Relaxed structures from a DFT study of Nb on W's site beside P on S's site in free-standing monolayer 2H-WS2

They can include metastable forms and reference structures, such as a clean host or a free molecule. Learned potentials proposed many of the starting structures, and made any amorphous part.

A slab (NbPS71W35, charge +2), relaxed in r2SCAN+rVV10:
108
Lattice="19.0199 0 0 -9.5099 16.4717 0 0 0 19" pbc="T T F"
S 6.351 1.832 7.935
S 9.511 1.828 7.93
S 12.67 1.832 7.938
S -0.001 1.874 7.945
S -1.592 4.622 7.928
S 1.591 4.622 7.926
S 4.758 4.572 7.933
S 7.923 4.577 7.929
S 11.097 4.577 7.931
S 14.261 4.571 7.936
S -3.17 7.339 7.926
S 0 7.338 7.927
S 3.17 7.34 7.925
S 6.346 7.323 7.925
S 9.51 7.315 7.926
S 12.674 7.322 7.926
S -4.749 10.059 7.923
S -1.586 10.076 7.921
S 1.586 10.077 7.922
S 4.749 10.06 7.924
S 7.92 10.064 7.929
S 11.099 10.064 7.929
S -6.326 12.796 7.939
S -3.155 12.809 7.927
S 0.001 12.809 7.926
S 3.156 12.81 7.929
S 6.326 12.796 7.941
S 9.509 12.802 7.941
S -7.863 15.536 7.948
S -4.723 15.542 7.938
S 4.722 15.542 7.942
S 7.861 15.536 7.949
S -1.579 15.557 7.931
S 1.58 15.557 7.933
S 3.163 1.823 7.964
S 15.855 1.823 7.968
W 6.355 0.004 9.5
W 12.665 0.004 9.503
W 4.76 2.737 9.5
W 7.935 2.748 9.497
W 11.085 2.748 9.499
W 14.26 2.737 9.504
W -1.57 2.812 9.514
W 1.57 2.813 9.512
W -3.184 5.515 9.493
W 0 5.512 9.494
W 3.184 5.515 9.49
W 6.338 5.497 9.492
W 9.51 5.487 9.493
W 12.681 5.497 9.494
W 4.758 8.236 9.491
W 7.93 8.236 9.492
W 11.09 8.235 9.492
W 14.262 8.236 9.491
W -1.584 8.257 9.49
W 1.584 8.256 9.49
W -6.325 10.966 9.494
W -3.168 10.982 9.492
W 0 10.981 9.491
W 3.168 10.982 9.493
W 6.324 10.966 9.495
W 9.51 10.97 9.496
W -7.913 13.707 9.503
W -4.735 13.709 9.499
W -1.574 13.725 9.495
W 1.574 13.725 9.496
W 4.735 13.709 9.502
W 7.912 13.708 9.505
W -6.282 16.448 9.516
W 6.282 16.448 9.519
Nb 9.51 16.434 9.537
W 0 16.47 9.498
S 3.173 1.831 11.055
S 6.355 1.834 11.064
S 9.509 1.829 11.066
S 12.664 1.835 11.067
S 15.847 1.831 11.058
P 0.001 1.879 11.05
S -1.598 4.64 11.069
S 1.599 4.639 11.067
S 4.759 4.58 11.057
S 7.923 4.581 11.058
S 11.096 4.581 11.06
S 14.261 4.581 11.059
S -3.17 7.343 11.057
S 0 7.344 11.055
S 3.17 7.342 11.055
S 6.345 7.324 11.057
S 9.51 7.316 11.058
S 12.674 7.325 11.058
S -4.747 10.057 11.061
S -1.585 10.076 11.059
S 1.585 10.075 11.06
S 4.747 10.056 11.061
S 7.919 10.06 11.058
S 11.101 10.06 11.058
S -6.32 12.786 11.058
S -3.151 12.803 11.062
S -0.001 12.804 11.062
S 3.151 12.803 11.065
S 6.32 12.785 11.06
S 9.51 12.792 11.061
S -7.848 15.514 11.076
S -4.708 15.533 11.072
S 4.708 15.533 11.076
S 7.849 15.513 11.079
S -1.576 15.554 11.064
S 1.575 15.554 11.065

A slab (NbPS71W35, charge +1, net moment 1 μB), relaxed in r2SCAN+rVV10:
108
Lattice="19.0199 0 0 -9.5099 16.4717 0 0 0 19" pbc="T T F"
S 6.348 1.831 7.94
S 9.51 1.83 7.934
S 12.672 1.831 7.94
S 0 1.876 7.948
S -1.587 4.619 7.935
S 1.588 4.619 7.934
S 4.756 4.573 7.938
S 7.924 4.575 7.933
S 11.096 4.575 7.933
S 14.264 4.573 7.939
S -3.17 7.337 7.928
S 0 7.34 7.929
S 3.171 7.337 7.928
S 6.343 7.32 7.928
S 9.51 7.316 7.928
S 12.677 7.32 7.928
S -4.748 10.061 7.924
S -1.584 10.075 7.924
S 1.585 10.075 7.924
S 4.749 10.061 7.925
S 7.922 10.062 7.929
S 11.098 10.062 7.929
S -6.323 12.795 7.938
S -3.157 12.809 7.929
S 0 12.811 7.927
S 3.157 12.809 7.929
S 6.323 12.795 7.939
S 9.51 12.806 7.94
S -7.865 15.534 7.949
S -4.723 15.545 7.942
S 4.724 15.546 7.943
S 7.865 15.533 7.949
S -1.577 15.557 7.933
S 1.578 15.557 7.934
S 3.169 1.821 7.968
S 15.85 1.821 7.968
W 6.358 0.001 9.503
W 9.51 0 9.499
W 12.662 0.001 9.503
W 4.761 2.739 9.504
W 7.932 2.747 9.5
W 11.088 2.747 9.5
W 14.259 2.739 9.505
W -1.573 2.802 9.516
W 1.573 2.804 9.516
W -3.18 5.516 9.495
W 0 5.521 9.498
W 3.181 5.516 9.495
W 6.34 5.494 9.496
W 9.51 5.489 9.495
W 12.681 5.494 9.496
W -4.756 8.238 9.492
W 4.757 8.238 9.492
W 7.928 8.234 9.492
W 11.092 8.234 9.492
W -1.585 8.254 9.492
W 1.585 8.254 9.492
W -6.326 10.965 9.493
W -3.166 10.981 9.492
W 0 10.983 9.492
W 3.167 10.981 9.492
W 6.327 10.965 9.493
W 9.51 10.973 9.494
W -7.908 13.704 9.502
W -4.735 13.711 9.5
W -1.576 13.725 9.496
W 1.576 13.725 9.496
W 4.735 13.711 9.5
W 7.909 13.704 9.502
Nb 9.509 16.434 9.537
W -6.286 16.451 9.518
W 6.287 16.452 9.519
P 0.001 1.884 11.046
S 3.178 1.827 11.06
S 6.353 1.832 11.066
S 9.51 1.83 11.066
S 12.667 1.832 11.067
S 15.842 1.827 11.061
S -1.595 4.636 11.068
S 1.596 4.637 11.068
S 4.758 4.582 11.06
S 7.925 4.58 11.06
S 11.095 4.58 11.061
S 14.263 4.583 11.06
S -3.171 7.342 11.058
S 0 7.349 11.059
S 3.172 7.342 11.058
S 6.343 7.324 11.057
S 9.51 7.319 11.057
S 12.677 7.324 11.057
S -4.747 10.059 11.059
S -1.584 10.075 11.059
S 1.584 10.075 11.059
S 4.748 10.059 11.06
S 7.921 10.06 11.056
S 11.099 10.06 11.055
S -6.318 12.784 11.057
S -3.153 12.802 11.062
S 0 12.807 11.061
S 3.153 12.802 11.063
S 6.318 12.784 11.058
S 9.51 12.795 11.058
S -7.851 15.51 11.075
S -4.709 15.534 11.072
S 4.709 15.535 11.073
S 7.852 15.51 11.076
S -1.574 15.552 11.065
S 1.574 15.552 11.065

A slab (NbPS71W35, charge +1, net moment 3 μB), relaxed in r2SCAN+rVV10:
108
Lattice="19.0199 0 0 -9.5099 16.4717 0 0 0 19" pbc="T T F"
S 3.174 1.822 7.946
S 6.345 1.83 7.933
S 9.509 1.831 7.929
S 12.673 1.83 7.931
S 15.845 1.822 7.943
S 0 1.88 7.917
S -1.586 4.609 7.923
S 1.586 4.609 7.924
S 4.758 4.577 7.93
S 7.926 4.575 7.929
S 11.093 4.575 7.928
S 14.261 4.577 7.928
S -3.172 7.332 7.924
S 0 7.337 7.925
S 3.171 7.332 7.926
S 6.34 7.32 7.926
S 9.509 7.319 7.927
S 12.679 7.321 7.924
S -4.75 10.064 7.926
S -1.583 10.072 7.924
S 1.582 10.071 7.924
S 4.749 10.063 7.926
S 7.924 10.062 7.927
S 11.095 10.063 7.927
S -6.319 12.794 7.928
S -3.162 12.809 7.929
S -0.001 12.812 7.927
S 3.161 12.808 7.928
S 6.318 12.793 7.927
S 9.51 12.814 7.938
S -7.872 15.53 7.928
S -4.729 15.549 7.933
S 4.729 15.549 7.931
S 7.872 15.529 7.927
S -1.578 15.555 7.93
S 1.577 15.555 7.929
Nb -0.001 0 9.51
W 6.355 -0.001 9.498
W 9.51 0.001 9.495
W 12.664 -0.001 9.496
W 4.759 2.747 9.496
W 7.928 2.745 9.495
W 11.091 2.745 9.494
W 14.26 2.747 9.493
W -1.583 2.782 9.497
W 1.582 2.783 9.499
W -3.175 5.505 9.488
W 0 5.515 9.491
W 3.175 5.506 9.49
W 6.342 5.493 9.492
W 9.51 5.491 9.492
W 12.677 5.493 9.49
W -4.756 8.238 9.49
W -1.587 8.247 9.49
W 1.587 8.247 9.491
W 4.755 8.238 9.491
W 7.923 8.233 9.491
W 11.097 8.233 9.49
W -6.334 10.97 9.492
W -3.164 10.979 9.492
W 0 10.984 9.492
W 3.164 10.979 9.492
W 6.334 10.97 9.492
W 9.51 10.98 9.491
W -7.893 13.701 9.495
W -4.742 13.719 9.497
W -1.58 13.725 9.495
W 1.579 13.724 9.494
W 4.741 13.719 9.495
W 7.892 13.701 9.494
W -6.302 16.454 9.504
W 6.302 16.455 9.502
S 9.509 12.809 11.05
S 3.173 1.829 11.054
S 6.346 1.832 11.06
S 9.51 1.832 11.061
S 12.674 1.832 11.058
S 15.846 1.829 11.052
P -0.001 1.887 11.083
S -1.59 4.611 11.058
S 1.589 4.612 11.06
S 4.757 4.581 11.056
S 7.926 4.578 11.057
S 11.094 4.578 11.056
S 14.262 4.581 11.054
S -3.172 7.331 11.055
S -0.001 7.338 11.056
S 3.171 7.332 11.056
S 6.34 7.321 11.056
S 9.51 7.32 11.054
S 12.679 7.321 11.055
S -4.75 10.061 11.057
S -1.583 10.07 11.058
S 1.582 10.07 11.058
S 4.749 10.062 11.057
S 7.925 10.061 11.055
S 11.095 10.061 11.055
S -6.319 12.789 11.062
S -3.16 12.805 11.06
S 0 12.809 11.06
S 3.16 12.806 11.059
S 6.318 12.789 11.061
S -7.869 15.518 11.07
S -4.724 15.546 11.068
S 4.724 15.546 11.065
S 7.868 15.518 11.069
S -1.576 15.553 11.062
S 1.576 15.554 11.061

A slab (NbPS71W35), relaxed in r2SCAN+rVV10:
108
Lattice="19.0199 0 0 -9.5099 16.4717 0 0 0 19" pbc="T T F"
S 6.348 1.829 7.941
S 9.511 1.831 7.937
S 12.675 1.83 7.943
S 0 1.877 7.945
S -1.583 4.616 7.938
S 1.584 4.614 7.941
S 4.754 4.575 7.94
S 7.926 4.574 7.935
S 11.095 4.574 7.935
S 14.266 4.575 7.938
S -3.17 7.336 7.93
S 0.001 7.344 7.928
S 3.171 7.335 7.931
S 6.341 7.318 7.933
S 9.51 7.317 7.931
S 12.679 7.318 7.931
S -4.748 10.063 7.927
S -1.581 10.074 7.927
S 1.584 10.073 7.928
S 4.749 10.062 7.929
S 7.924 10.062 7.933
S 11.096 10.061 7.931
S -6.319 12.793 7.938
S -3.157 12.808 7.931
S 0.001 12.813 7.931
S 3.16 12.807 7.933
S 6.321 12.793 7.939
S 9.51 12.808 7.942
S -7.866 15.528 7.943
S -4.725 15.548 7.944
S 4.726 15.547 7.946
S -1.574 15.555 7.934
S 1.577 15.555 7.935
S 3.178 1.818 7.963
S 15.847 1.816 7.968
S 7.869 15.53 7.95
W 9.511 0 9.501
W 4.762 2.741 9.503
W 7.93 2.747 9.501
W 11.091 2.747 9.501
W 14.263 2.742 9.504
W -1.574 2.795 9.517
W 1.575 2.785 9.515
W -3.179 5.515 9.495
W 0.001 5.53 9.498
W 3.178 5.516 9.497
W 6.34 5.49 9.497
W 9.511 5.49 9.497
W 12.68 5.491 9.496
W -4.755 8.24 9.492
W 4.755 8.239 9.495
W 7.926 8.233 9.494
W 11.095 8.232 9.493
W -1.584 8.251 9.493
W 1.585 8.251 9.494
W -6.328 10.966 9.494
W -3.164 10.979 9.493
W 0.001 10.985 9.494
W 3.166 10.979 9.495
W 6.329 10.966 9.496
W 9.511 10.976 9.495
W -7.903 13.701 9.5
W -4.735 13.712 9.5
W -1.577 13.725 9.497
W 1.579 13.724 9.498
W 4.737 13.712 9.502
W 7.903 13.702 9.503
Nb 9.52 16.432 9.532
W -6.292 16.46 9.515
W -3.149 16.468 9.503
W 3.151 16.469 9.504
W 6.291 16.455 9.519
P -0.002 1.89 11.044
S 3.184 1.825 11.063
S 6.351 1.83 11.065
S 9.51 1.832 11.065
S 12.671 1.831 11.065
S 15.841 1.824 11.063
S -1.593 4.633 11.064
S 1.592 4.629 11.063
S 4.755 4.583 11.06
S 7.927 4.579 11.061
S 11.094 4.578 11.061
S 14.265 4.584 11.06
S -3.172 7.339 11.058
S 3.172 7.339 11.061
S 6.341 7.321 11.058
S 9.511 7.32 11.058
S 12.68 7.322 11.056
S 0 7.351 11.062
S -4.747 10.061 11.059
S -1.582 10.073 11.059
S 1.583 10.073 11.06
S 4.748 10.06 11.061
S 7.924 10.06 11.057
S 11.098 10.059 11.056
S -6.315 12.784 11.058
S -3.155 12.802 11.062
S 0 12.809 11.062
S 3.156 12.802 11.064
S 6.318 12.784 11.061
S 9.512 12.799 11.056
S -7.854 15.507 11.073
S -4.713 15.538 11.068
S 4.712 15.537 11.072
S 7.859 15.51 11.071
S -1.572 15.551 11.066
S 1.573 15.551 11.067

A slab (NbPS71W35, net moment 2 μB), relaxed in r2SCAN+rVV10:
108
Lattice="19.0199 0 0 -9.5099 16.4717 0 0 0 19" pbc="T T F"
S 3.18 1.818 7.945
S 6.344 1.829 7.935
S 9.51 1.831 7.93
S 12.674 1.828 7.932
S 15.837 1.822 7.934
S 0.003 1.882 7.918
S -1.581 4.599 7.937
S 1.582 4.604 7.935
S 4.757 4.578 7.93
S 7.927 4.574 7.929
S 11.093 4.575 7.928
S 14.265 4.579 7.93
S -3.17 7.33 7.927
S 0 7.339 7.926
S 3.171 7.33 7.928
S 6.339 7.32 7.928
S 9.511 7.321 7.928
S 12.682 7.319 7.928
S -4.748 10.064 7.928
S -1.582 10.069 7.928
S 1.581 10.07 7.927
S 4.75 10.064 7.927
S 7.926 10.062 7.928
S 11.095 10.064 7.93
S -6.316 12.794 7.927
S -3.162 12.808 7.931
S 0 12.812 7.929
S 3.161 12.807 7.927
S 6.317 12.793 7.925
S 9.512 12.817 7.941
S -7.875 15.531 7.931
S 7.875 15.525 7.922
S -4.731 15.55 7.935
S -1.577 15.553 7.929
S 1.576 15.554 7.927
S 4.734 15.552 7.935
W 9.51 0 9.494
Nb 19.012 0.002 9.505
W 7.928 2.745 9.494
W 11.093 2.746 9.493
W 14.262 2.748 9.492
W 1.587 2.767 9.505
W 4.758 2.75 9.495
W 17.427 2.753 9.498
W -3.174 5.506 9.492
W 0.003 5.526 9.496
W 3.176 5.505 9.492
W 6.343 5.491 9.492
W 9.51 5.492 9.491
W 12.677 5.489 9.491
W -4.754 8.239 9.492
W -1.586 8.243 9.493
W 1.585 8.245 9.493
W 4.754 8.239 9.491
W 7.924 8.233 9.491
W 11.098 8.234 9.491
W -6.333 10.971 9.493
W -3.164 10.979 9.494
W 0 10.985 9.493
W 3.164 10.979 9.492
W 6.335 10.971 9.491
W 9.509 10.981 9.491
W -7.886 13.701 9.495
W -4.743 13.719 9.497
W -1.58 13.725 9.495
W 1.582 13.725 9.493
W 4.741 13.717 9.494
W 7.888 13.704 9.492
W -6.302 16.463 9.505
W -3.152 16.466 9.497
W 3.151 16.467 9.494
W 6.315 16.469 9.499
S 9.511 12.813 11.046
S 3.181 1.826 11.06
S 6.345 1.831 11.057
S 9.511 1.832 11.058
S 12.675 1.829 11.054
S 15.838 1.827 11.059
P 0.007 1.897 11.082
S -1.587 4.599 11.052
S 1.589 4.609 11.058
S 4.758 4.583 11.056
S 7.927 4.577 11.056
S 11.093 4.577 11.055
S 14.264 4.581 11.054
S -3.171 7.33 11.058
S 0.001 7.342 11.062
S 3.172 7.33 11.056
S 6.34 7.321 11.054
S 9.511 7.321 11.053
S 12.681 7.319 11.054
S -4.749 10.062 11.058
S -1.582 10.069 11.058
S 1.582 10.07 11.058
S 4.75 10.063 11.056
S 7.925 10.061 11.054
S 11.094 10.062 11.054
S -6.317 12.789 11.064
S -3.16 12.806 11.06
S 0.002 12.811 11.059
S 3.161 12.805 11.058
S 6.316 12.79 11.059
S -7.874 15.521 11.065
S -4.724 15.547 11.066
S 4.73 15.55 11.056
S 7.871 15.518 11.067
S -1.574 15.552 11.062
S 1.576 15.553 11.061

A slab (NbPS71W35), relaxed in r2SCAN+rVV10:
108
Lattice="19.0199 0 0 -9.5099 16.4717 0 0 0 19" pbc="T T F"
S 6.346 1.83 7.941
S 9.51 1.832 7.935
S 12.673 1.83 7.94
S 0.001 1.877 7.945
S -1.583 4.614 7.941
S 1.584 4.618 7.937
S 4.755 4.575 7.937
S 7.926 4.575 7.933
S 11.095 4.575 7.933
S 14.267 4.575 7.938
S -3.171 7.336 7.929
S 0 7.344 7.927
S 3.171 7.337 7.929
S 6.341 7.319 7.93
S 9.511 7.318 7.93
S 12.68 7.319 7.931
S -4.748 10.063 7.927
S -1.583 10.074 7.927
S 1.583 10.074 7.926
S 4.749 10.063 7.926
S 7.924 10.062 7.931
S 11.097 10.063 7.931
S -6.32 12.794 7.938
S -3.158 12.808 7.931
S 0 12.813 7.929
S 3.159 12.808 7.93
S 6.32 12.794 7.938
S 9.51 12.81 7.942
S -4.724 15.547 7.944
S 4.726 15.548 7.944
S 7.867 15.529 7.944
S -1.575 15.555 7.933
S 1.576 15.556 7.932
S 3.173 1.817 7.966
S 15.843 1.818 7.963
S -7.868 15.531 7.951
W 9.51 0.001 9.498
W 4.758 2.742 9.502
W 7.93 2.747 9.499
W 11.091 2.748 9.499
W 14.259 2.741 9.502
W -1.574 2.785 9.515
W 1.576 2.796 9.515
W -3.177 5.517 9.495
W 0 5.53 9.498
W 3.18 5.516 9.493
W 6.341 5.491 9.495
W 9.51 5.491 9.495
W 12.68 5.491 9.496
W -4.755 8.24 9.493
W 4.756 8.241 9.492
W 7.926 8.233 9.492
W 11.095 8.234 9.493
W -1.584 8.251 9.493
W 1.585 8.252 9.492
W -6.328 10.966 9.494
W -3.165 10.98 9.493
W 0 10.986 9.493
W 3.165 10.98 9.493
W 6.329 10.967 9.493
W 9.51 10.977 9.494
W -7.902 13.704 9.502
W -4.736 13.712 9.5
W -1.578 13.724 9.496
W 1.578 13.725 9.496
W 4.735 13.712 9.499
W 7.904 13.701 9.501
Nb 9.5 16.433 9.534
W -6.289 16.455 9.518
W -3.149 16.47 9.502
W 3.15 16.469 9.501
W 6.294 16.46 9.515
P 0.003 1.89 11.043
S 3.18 1.825 11.06
S 6.35 1.832 11.063
S 9.51 1.832 11.063
S 12.669 1.83 11.063
S 15.837 1.826 11.062
S -1.592 4.63 11.063
S 1.594 4.634 11.063
S 4.756 4.585 11.058
S 7.926 4.579 11.059
S 11.094 4.579 11.059
S 14.265 4.584 11.059
S -3.171 7.34 11.059
S 3.172 7.34 11.057
S 6.341 7.322 11.055
S 9.51 7.321 11.056
S 12.68 7.322 11.056
S 0.001 7.352 11.061
S -4.747 10.061 11.06
S -1.582 10.074 11.059
S 1.583 10.074 11.058
S 4.748 10.061 11.059
S 7.923 10.06 11.055
S 11.097 10.06 11.055
S -6.315 12.784 11.059
S -3.155 12.802 11.062
S 0.001 12.809 11.06
S 3.155 12.802 11.061
S 6.316 12.785 11.058
S 9.51 12.8 11.056
S -7.856 15.51 11.071
S -4.709 15.537 11.07
S 4.713 15.539 11.067
S 7.853 15.507 11.074
S -1.572 15.552 11.065
S 1.573 15.552 11.065

A slab (NbPS71W35, charge +1, net moment 1 μB), relaxed in HSE06:
108
Lattice="18.9535 0 0 -9.4768 16.4142 0 0 0 19" pbc="T T F"
S 6.326 1.825 7.945
S 9.477 1.824 7.938
S 12.628 1.825 7.944
S -1.582 4.605 7.933
S 1.582 4.605 7.933
S 4.741 4.557 7.942
S 7.897 4.559 7.938
S 11.056 4.559 7.938
S 14.213 4.557 7.942
S -3.161 7.311 7.932
S 0 7.315 7.932
S 3.161 7.311 7.932
S 6.321 7.294 7.933
S 9.477 7.29 7.932
S 12.632 7.294 7.933
S -4.733 10.026 7.929
S -1.579 10.039 7.928
S 1.579 10.039 7.928
S 4.733 10.026 7.929
S 7.895 10.027 7.934
S 11.059 10.027 7.934
S -6.302 12.75 7.942
S 6.302 12.75 7.942
S -3.148 12.764 7.934
S 0 12.767 7.932
S 3.148 12.764 7.934
S 9.477 12.761 7.943
S -4.705 15.49 7.944
S -1.572 15.503 7.939
S 1.572 15.503 7.938
S 4.705 15.49 7.944
S 3.161 1.812 7.97
S 15.793 1.812 7.97
S 0 1.867 7.958
S -7.836 15.478 7.952
S 7.836 15.478 7.952
W 6.335 0.001 9.503
W 9.477 0.001 9.5
W 12.618 0.001 9.503
W 4.744 2.731 9.505
W 7.904 2.737 9.5
W 11.05 2.737 9.501
W 14.21 2.731 9.505
W -1.576 2.802 9.512
W 1.576 2.802 9.513
W -3.169 5.495 9.494
W 0 5.5 9.496
W 3.169 5.495 9.494
W 6.318 5.475 9.496
W 9.477 5.471 9.495
W 12.635 5.475 9.496
W -4.741 8.21 9.491
W -1.58 8.224 9.491
W 1.581 8.224 9.491
W 4.741 8.21 9.491
W 7.9 8.204 9.492
W 11.054 8.204 9.492
W -6.306 10.927 9.493
W -3.156 10.941 9.492
W 0 10.945 9.491
W 3.156 10.941 9.492
W 6.306 10.927 9.494
W 9.477 10.935 9.495
W -7.881 13.654 9.503
W -4.721 13.664 9.5
W -1.571 13.676 9.496
W 1.571 13.676 9.496
W 4.721 13.664 9.5
W 7.881 13.654 9.503
W -6.258 16.391 9.519
W 6.258 16.391 9.518
Nb 9.477 16.359 9.536
P 0 1.875 11.016
S 3.167 1.819 11.057
S 6.331 1.826 11.063
S 9.477 1.824 11.062
S 12.623 1.826 11.062
S 15.786 1.819 11.056
S -1.589 4.624 11.065
S 1.589 4.624 11.065
S 4.742 4.568 11.056
S 7.898 4.564 11.056
S 11.056 4.564 11.056
S 14.212 4.568 11.056
S -3.161 7.315 11.053
S 0 7.322 11.052
S 3.161 7.315 11.053
S 6.321 7.298 11.053
S 9.477 7.293 11.053
S 12.633 7.298 11.053
S -4.731 10.024 11.055
S -1.578 10.039 11.054
S 1.578 10.039 11.054
S 4.731 10.024 11.055
S 7.894 10.024 11.052
S 11.06 10.024 11.052
S -6.298 12.739 11.055
S 6.297 12.739 11.055
S 9.477 12.749 11.056
S -3.144 12.757 11.057
S 0 12.762 11.057
S 3.144 12.757 11.057
S -7.821 15.454 11.072
S -4.691 15.479 11.071
S -1.568 15.498 11.061
S 1.568 15.498 11.061
S 4.691 15.479 11.07
S 7.821 15.454 11.072

A slab (NbPS71W35, charge +1, net moment 3 μB), relaxed in HSE06:
108
Lattice="18.9535 0 0 -9.4768 16.4142 0 0 0 19" pbc="T T F"
S 6.324 1.824 7.94
S 9.477 1.825 7.937
S 12.63 1.824 7.94
S 0 1.872 7.925
S -1.582 4.596 7.923
S 1.582 4.596 7.923
S 4.743 4.561 7.936
S 7.899 4.558 7.936
S 11.055 4.558 7.936
S 14.211 4.561 7.936
S -3.161 7.306 7.931
S 0 7.311 7.931
S 3.162 7.306 7.931
S 6.318 7.294 7.931
S 9.477 7.293 7.934
S 12.635 7.294 7.931
S -4.733 10.028 7.933
S -1.577 10.036 7.93
S 1.577 10.036 7.929
S 4.733 10.028 7.933
S 7.897 10.026 7.933
S 11.056 10.026 7.934
S -6.294 12.748 7.931
S 6.294 12.748 7.932
S -3.15 12.764 7.936
S 0 12.768 7.934
S 3.15 12.764 7.936
S 9.477 12.77 7.945
S -7.844 15.475 7.938
S -4.711 15.495 7.937
S -1.572 15.501 7.937
S 1.572 15.501 7.937
S 4.711 15.495 7.937
S 7.844 15.475 7.937
S 3.163 1.816 7.954
S 15.791 1.816 7.953
Nb -0.001 0.001 9.515
W 6.332 -0.001 9.5
W 9.477 0.002 9.498
W 12.621 -0.001 9.5
W 4.744 2.738 9.498
W 7.901 2.735 9.498
W 11.053 2.735 9.498
W 14.21 2.738 9.498
W -1.576 2.784 9.496
W 1.575 2.785 9.496
W -3.164 5.485 9.491
W 0.001 5.49 9.49
W 3.164 5.485 9.49
W 6.32 5.475 9.494
W 9.477 5.472 9.495
W 12.633 5.475 9.494
W -4.74 8.208 9.492
W -1.582 8.219 9.491
W 1.582 8.219 9.491
W 4.74 8.208 9.492
W 7.895 8.203 9.492
W 11.059 8.203 9.492
W -6.313 10.932 9.494
W -3.152 10.94 9.494
W 0 10.945 9.493
W 3.152 10.94 9.493
W 6.313 10.931 9.493
W 9.477 10.941 9.493
W -7.859 13.648 9.496
W 7.859 13.648 9.496
W -4.726 13.672 9.498
W -1.574 13.677 9.497
W 1.574 13.677 9.497
W 4.726 13.672 9.498
W -6.275 16.394 9.506
W 6.276 16.394 9.506
S 3.158 1.824 11.048
S 15.795 1.824 11.047
S 0 7.31 11.05
S 9.477 12.764 11.046
S 6.323 1.826 11.058
S 9.477 1.826 11.06
S 12.63 1.826 11.058
P 0.001 1.877 11.077
S -1.582 4.597 11.058
S 1.583 4.598 11.059
S 4.741 4.566 11.053
S 7.898 4.562 11.054
S 11.055 4.562 11.055
S 14.213 4.566 11.053
S -3.16 7.305 11.052
S 3.16 7.305 11.052
S 6.318 7.295 11.054
S 9.477 7.295 11.052
S 12.636 7.295 11.054
S -4.733 10.026 11.053
S -1.576 10.034 11.056
S 1.577 10.034 11.055
S 4.733 10.026 11.053
S 7.898 10.024 11.052
S 11.056 10.024 11.052
S -6.294 12.742 11.061
S 6.294 12.742 11.06
S -3.149 12.76 11.056
S 0 12.764 11.058
S 3.149 12.76 11.056
S -7.84 15.462 11.065
S -4.706 15.491 11.066
S -1.571 15.499 11.06
S 1.571 15.499 11.06
S 4.706 15.491 11.066
S 7.84 15.462 11.066

A slab (NbPS71W35), relaxed in HSE06:
108
Lattice="18.9535 0 0 -9.4768 16.4142 0 0 0 19" pbc="T T F"
S 6.325 1.824 7.947
S 9.477 1.826 7.943
S 12.631 1.824 7.949
S -1.577 4.602 7.94
S 1.578 4.597 7.944
S 4.737 4.559 7.945
S 7.898 4.559 7.941
S 11.055 4.558 7.941
S 14.215 4.559 7.942
S -3.16 7.31 7.933
S 0.001 7.319 7.93
S 3.16 7.309 7.934
S 6.318 7.292 7.937
S 9.476 7.292 7.936
S 12.635 7.293 7.935
S -4.732 10.029 7.93
S -1.577 10.04 7.931
S 1.578 10.039 7.932
S 4.732 10.028 7.933
S 7.895 10.027 7.937
S 11.057 10.026 7.935
S -6.299 12.75 7.94
S 6.299 12.75 7.943
S -3.148 12.765 7.935
S 0.001 12.77 7.935
S 3.149 12.764 7.938
S 9.476 12.764 7.944
S -7.84 15.474 7.945
S -4.71 15.496 7.949
S -1.57 15.503 7.939
S 1.571 15.502 7.941
S 3.169 1.811 7.966
S 15.791 1.809 7.974
S 0 1.869 7.952
S 4.708 15.493 7.951
S 7.842 15.477 7.956
W 9.477 0.002 9.502
W 4.743 2.733 9.506
W 7.901 2.738 9.503
W 11.053 2.738 9.503
W 14.214 2.735 9.506
W -1.567 2.789 9.517
W 1.569 2.773 9.512
W -3.169 5.496 9.494
W 0 5.511 9.496
W 3.166 5.497 9.497
W 6.318 5.471 9.498
W 9.477 5.472 9.497
W 12.635 5.472 9.497
W -4.739 8.212 9.491
W -1.579 8.223 9.492
W 1.58 8.222 9.493
W 4.738 8.211 9.494
W 7.898 8.204 9.494
W 11.055 8.204 9.493
W -6.308 10.929 9.493
W -3.154 10.942 9.492
W 0 10.948 9.493
W 3.154 10.941 9.495
W 6.307 10.929 9.496
W 9.477 10.938 9.495
W -7.878 13.652 9.5
W -4.721 13.666 9.5
W -1.573 13.678 9.497
W 1.573 13.677 9.499
W 4.722 13.665 9.503
W 7.877 13.654 9.503
W -6.271 16.408 9.516
W -3.138 16.412 9.504
W 3.139 16.412 9.506
W 6.265 16.399 9.522
Nb 9.493 16.364 9.531
P -0.003 1.887 11.036
S 3.171 1.817 11.062
S 6.328 1.824 11.062
S 9.477 1.826 11.062
S 12.627 1.826 11.063
S 15.787 1.817 11.061
S -1.587 4.622 11.061
S 1.584 4.613 11.059
S 4.737 4.569 11.057
S 7.899 4.564 11.058
S 11.055 4.564 11.057
S 14.215 4.571 11.057
S -3.161 7.315 11.052
S 0 7.326 11.056
S 3.16 7.314 11.056
S 6.318 7.296 11.053
S 9.477 7.296 11.054
S 12.636 7.297 11.051
S -4.732 10.027 11.053
S -1.578 10.038 11.053
S 1.577 10.038 11.055
S 4.731 10.026 11.056
S 7.896 10.025 11.052
S 11.059 10.025 11.051
S -6.295 12.74 11.054
S 6.297 12.74 11.058
S -3.146 12.758 11.057
S -0.001 12.765 11.057
S 3.145 12.757 11.059
S 9.478 12.754 11.053
S -7.826 15.453 11.07
S -4.698 15.485 11.064
S -1.568 15.497 11.063
S 1.567 15.497 11.064
S 4.694 15.482 11.07
S 7.832 15.457 11.064
